DFT results

At the LAK on r²SCAN geometries level, an O atom (bonded to 3 Ga; 2.92 Å from the defect) at an O vacancy (charge 0; the missing O was bonded to 1 In and 2 Ga; nearest metals In at 1.4 Å, Ga at 1.5 Å, Ga at 2.5 Å, In at 3.4 Å and Ga at 3.6 Å) in amorphous In-Ga oxide (In:Ga = 1:5) (remark: such values missed their lab check; a learned potential made the glass) shows a NQCC C_Q for ¹⁷O of 5.14 MHz. At the DFT (r2SCAN) level, an O atom (bonded to 2 In and 2 Zn; 2.96 Å from the defect) at an O vacancy with one H 3.3 Å away (charge -1; as H on metal; the missing O was bonded to 3 In and 1 Zn; the metals nearest to the vacant site are In at 1.8 Å, In at 1.9 Å, In at 2.0 Å, In at 3.4 Å and In at 3.5 Å) in a-In-Zn-O (cation ratio In:Zn = 2:1) (remark: such values missed their lab check; a learned potential made the glass; metals trap two of the electrons, and in HSE06 such forms are almost never as stable as charge +1; the sign means little, as η is near 1) shows a NQCC C_Q for ¹⁷O of 2.77 MHz and a quadrupolar asymmetry of 1. According to HSE06 on r²SCAN geometries, an O atom (neighbours Ga at 1.85 Å (which has 4 O), Ga at 1.87 Å (4 O), Zn at 1.94 Å (3 O); 2.62 Å from the defect) at an O vacancy (charge 0; the missing O was bonded to 2 In, 1 Ga and 1 Zn; nearest metals Zn at 1.7 Å, In at 2.1 Å, In at 2.1 Å, Ga at 2.5 Å and In at 3.3 Å) in a-InGaZnO (In:Ga:Zn = 1:2:1) (remark: such values missed their lab check; a learned potential made the glass; the sign means little, as η is near 1) has a NQCC C_Q for ¹⁷O of 4.66 MHz and a quadrupolar asymmetry of 0.96. At the LAK on r²SCAN geometries level, an O atom (bonded to 4 In; to 3 In without the defect; 3.19 Å from the defect) at an O vacancy holding two H (charge 0; as two H on metals; the missing O was bonded to 3 In; nearest metals In at 1.8 Å, In at 2.3 Å, In at 2.4 Å, In at 3.1 Å and In at 3.3 Å) in a-In-Zn-O (cation ratio In:Zn = 5:1) (remark: such values missed their lab check; a learned potential made the glass) shows a NQCC C_Q for ¹⁷O of 2.41 MHz. According to DFT (r2SCAN), an O atom (bonded to 1 In and 2 Ga; 3.53 Å from the defect) at interstitial H (charge -1; as H on metal; nearest metals Ga at 1.7 Å, Ga at 1.9 Å, In at 3.3 Å, Ga at 3.4 Å and Ga at 3.4 Å) in a-In-Ga-O (cation ratio In:Ga = 1:2) (remark: such values missed their lab check; a learned potential made the glass; usually not the lowest form at this charge) has a NQCC C_Q for ¹⁷O of 4.94 MHz and a quadrupolar asymmetry of 0.64. At the HSE06 on r²SCAN geometries level, an O atom (bonded to 3 Ga; 3.33 Å from the defect) at interstitial H (charge -1; as H on metal; nearest metals Zn at 1.6 Å, Ga at 1.7 Å, Ga at 3.0 Å, Ga at 3.1 Å and Ga at 3.6 Å) in a-Ga-Zn-O (cation ratio Ga:Zn = 5:1) (remark: such values missed their lab check; a learned potential made the glass; usually not the lowest form at this charge) shows a NQCC C_Q for ¹⁷O of 6.54 MHz. According to LAK on r²SCAN geometries, an O atom (bonded to 4 In; 3.62 Å from the defect) at interstitial H (charge -1; as a hydroxyl; nearest metals In at 2.5 Å, In at 2.7 Å, In at 2.8 Å, In at 2.9 Å and In at 2.9 Å) in amorphous In2O3 (remark: such values missed their lab check; a learned potential made the glass; it may ionize in a larger cell; metals trap two of the electrons, and in HSE06 such forms are almost never as stable as charge +1; includes a lasting rearrangement of the glass) has a NQCC C_Q for ¹⁷O of 1.95 MHz. According to HSE06 on r²SCAN geometries, an O atom (bonded to 1 In, 1 Ga and 1 Zn; 3.35 Å from the defect) at an O vacancy with one H 2.1 Å away (charge -1; as H on metal; the missing O was bonded to 1 Ga and 2 Zn; the metals nearest to the vacant site are Zn at 1.4 Å, Ga at 1.6 Å, Zn at 2.8 Å, Zn at 3.4 Å and Zn at 3.6 Å) in InGaZnO₄ in the amorphous state (remark: such values missed their lab check; a learned potential made the glass; metals trap two of the electrons, and in HSE06 such forms are almost never as stable as charge +1) has a NQCC C_Q for ¹⁷O of 4.86 MHz. According to DFT (r2SCAN), an O atom (bonded to 2 Ga and 1 Zn at 1.81 to 1.98 Å) in a-Ga-Zn-O (cation ratio Ga:Zn = 2:1) (pristine structure from quench run 4) (remark: such values missed their lab check; a learned potential made the glass) has a NQCC C_Q for ¹⁷O of 5.11 MHz and a quadrupolar asymmetry of 0.19. According to LAK on r²SCAN geometries, an O atom (bonded to 3 Ga; 4.00 Å from the defect) at interstitial H (charge +1; as a hydroxyl; nearest metals Zn at 2.3 Å, Zn at 2.4 Å, Zn at 2.4 Å, Zn at 2.6 Å and Ga at 3.6 Å) in a-Ga-Zn-O (cation ratio Ga:Zn = 1:1) (remark: such values missed their lab check; a learned potential made the glass) has a NQCC C_Q for ¹⁷O of 4.46 MHz. At the LAK on r²SCAN geometries level, an O atom (bonded to 3 In; 3.67 Å from the defect) at an O vacancy holding one H (charge -1; as H on metal; the missing O was bonded to 4 In; nearest metals In at 2.0 Å, In at 2.5 Å, In at 2.5 Å, Ga at 2.7 Å and In at 3.2 Å) in a-InGaZnO (In:Ga:Zn = 10:1:1) (remark: such values missed their lab check; a learned potential made the glass; it may ionize in a larger cell; metals trap two of the electrons, and in HSE06 such forms are almost never as stable as charge +1; includes a lasting rearrangement of the glass) shows a NQCC C_Q for ¹⁷O of 3.77 MHz. According to DFT (r2SCAN), an O atom (bonded to 2 In and 3 Zn at 2.14 to 2.35 Å) in a-In-Zn-O (cation ratio In:Zn = 1:1) (pristine structure from quench run 5) (remark: such values missed their lab check; a learned potential made the glass) has a NQCC C_Q for ¹⁷O of 1.79 MHz and a quadrupolar asymmetry of 0.73. At the HSE06 on r²SCAN geometries level, an O atom (bonded to 1 In, 1 Ga and 1 Zn; 2.66 Å from the defect) at interstitial H (charge -1; as H on metal; nearest metals Zn at 1.7 Å, Zn at 1.8 Å, Zn at 1.9 Å, Ga at 3.5 Å and In at 3.5 Å) in a-InGaZnO (In:Ga:Zn = 2:1:3) (remark: such values missed their lab check; a learned potential made the glass; usually not the lowest form at this charge; includes a lasting rearrangement of the glass) shows a NQCC C_Q for ¹⁷O of 5.12 MHz. According to HSE06 on r²SCAN geometries, an O atom (bonded to 2 In, 1 Ga and 1 Zn; 3.57 Å from the defect) at an O vacancy with two H 2.1 and 4.1 Å away (charge +2; as one H on metal and a hydroxyl; the missing O was bonded to 1 In and 2 Ga; the metals nearest to the vacant site are Ga at 2.4 Å, In at 2.5 Å, Ga at 2.6 Å, In at 3.2 Å and In at 3.3 Å) in amorphous In-Ga-Zn oxide (In:Ga:Zn = 3:2:1) (remark: such values missed their lab check; a learned potential made the glass) has a NQCC C_Q for ¹⁷O of 1.22 MHz. According to HSE06 on r²SCAN geometries, an O atom (bonded to 3 Ga; 3.09 Å from the defect) at an O vacancy (charge 0; the missing O was bonded to 3 Ga; nearest metals Ga at 1.4 Å, Ga at 1.5 Å, Ga at 2.8 Å, Ga at 3.2 Å and Ga at 3.3 Å) in Ga₂O₃ in the amorphous state (remark: such values missed their lab check; a learned potential made the glass) has a NQCC C_Q for ¹⁷O of 5.75 MHz. According to LAK on r²SCAN geometries, an O atom (bonded to 1 Ga and 2 Zn; 2.69 Å from the defect) at an O vacancy holding one H (charge -1; as H on metal; the missing O was bonded to 1 In, 1 Ga and 2 Zn; nearest metals In at 1.6 Å, Ga at 1.6 Å, Zn at 2.5 Å, Ga at 2.9 Å and Zn at 2.9 Å) in a-InGaZnO (In:Ga:Zn = 1:1:2) (remark: such values missed their lab check; a learned potential made the glass; metals trap two of the electrons, and in HSE06 such forms are almost never as stable as charge +1) has a NQCC C_Q for ¹⁷O of -3.10 MHz. At the LAK on r²SCAN geometries level, an O atom (bonded to 1 Ga and 2 Zn; 2.91 Å from the defect) at an O vacancy holding two H (charge +2; as one H on metal and a hydroxyl; the missing O was bonded to 1 Ga and 3 Zn; nearest metals Ga at 1.8 Å, Zn at 1.9 Å, Zn at 2.5 Å, Ga at 3.2 Å and Zn at 3.2 Å) in a-Ga-Zn-O (cation ratio Ga:Zn = 1:5) (remark: such values missed their lab check; a learned potential made the glass) shows a NQCC C_Q for ¹⁷O of 3.38 MHz. According to DFT (r2SCAN), an O atom (bonded to 1 In and 2 Zn; to 2 In and 2 Zn without the defect; 3.48 Å from the defect) at interstitial H (charge -1; as a hydroxyl; nearest metals Zn at 2.6 Å, Zn at 2.7 Å, Ga at 2.7 Å, In at 2.8 Å and Ga at 2.9 Å) in a-InGaZnO (In:Ga:Zn = 1:3:2) (remark: such values missed their lab check; a learned potential made the glass; metals trap two of the electrons, and in HSE06 such forms are almost never as stable as charge +1; the sign means little, as η is near 1) has a NQCC C_Q for ¹⁷O of 1.92 MHz and a quadrupolar asymmetry of 0.91. At the DFT (r2SCAN) level, an O atom (bonded to 2 In and 2 Zn; 3.07 Å from the defect) at an O vacancy (charge +2; the missing O was bonded to 3 In and 1 Zn; nearest metals Zn at 2.0 Å, In at 2.2 Å, In at 2.6 Å, Zn at 2.8 Å and In at 3.2 Å) in a-InGaZnO (In:Ga:Zn = 2:1:2) (remark: such values missed their lab check; a learned potential made the glass) shows a NQCC C_Q for ¹⁷O of 2.09 MHz and a quadrupolar asymmetry of 0.25. At the HSE06 on r²SCAN geometries level, an O atom (bonded to 4 In; to 3 In without the defect; 2.70 Å from the defect) at interstitial H (charge -1; as H on metal; nearest metals In at 1.8 Å, In at 2.2 Å, In at 2.8 Å, Ga at 3.6 Å and In at 3.6 Å) in amorphous In-Ga-Zn oxide (In:Ga:Zn = 3:1:1) (remark: such values missed their lab check; a learned potential made the glass; the structure isn't a minimum in HSE06; usually not the lowest form at this charge; includes a lasting rearrangement of the glass) shows a NQCC C_Q for ¹⁷O of 6.36 MHz. According to HSE06 on r²SCAN geometries, an O atom (bonded to 2 In and 2 Zn; 2.86 Å from the defect) at an O vacancy holding two H (charge +2; as one H on metal and a hydroxyl; the missing O was bonded to 2 In and 2 Zn; nearest metals Zn at 1.9 Å, In at 2.4 Å, Zn at 2.7 Å, In at 2.7 Å and Zn at 3.1 Å) in a-In-Zn-O (cation ratio In:Zn = 1:2) (remark: such values missed their lab check; a learned potential made the glass) has a NQCC C_Q for ¹⁷O of 3.56 MHz. According to DFT (r2SCAN), an O atom (bonded to 1 Ga and 2 Zn; 2.82 Å from the defect) at an O vacancy (charge 0; the missing O was bonded to 1 Ga and 3 Zn; nearest metals Zn at 1.5 Å, Ga at 1.7 Å, Zn at 2.2 Å, Zn at 2.2 Å and Zn at 3.3 Å) in a-Ga-Zn-O (cation ratio Ga:Zn = 1:2) (remark: such values missed their lab check; a learned potential made the glass) has a NQCC C_Q for ¹⁷O of 4.92 MHz and a quadrupolar asymmetry of 0.70. At the DFT (r2SCAN) level, an O atom (bonded to 2 Ga and 1 Zn; 3.77 Å from the defect) at an O vacancy (charge +2; the missing O was bonded to 1 Ga and 3 Zn; nearest metals Zn at 2.3 Å, Zn at 2.5 Å, Zn at 2.6 Å, Ga at 2.8 Å and Zn at 3.2 Å) in a-InGaZnO (In:Ga:Zn = 1:3:6) (remark: such values missed their lab check; a learned potential made the glass; includes a lasting rearrangement of the glass) shows a NQCC C_Q for ¹⁷O of 4.96 MHz and a quadrupolar asymmetry of 0.48. At the DFT (r2SCAN) level, an O atom (bonded to 3 In; to 4 In without the defect; 3.48 Å from the defect) at an O vacancy (charge +2; the missing O was bonded to 2 In and 1 Ga; nearest metals In at 2.3 Å, Ga at 2.3 Å, In at 2.4 Å, Ga at 3.2 Å and In at 3.4 Å) in a-In-Ga-O (cation ratio In:Ga = 3:1) (remark: such values missed their lab check; a learned potential made the glass; includes a lasting rearrangement of the glass) shows a NQCC C_Q for ¹⁷O of 4.36 MHz and a quadrupolar asymmetry of 0.79.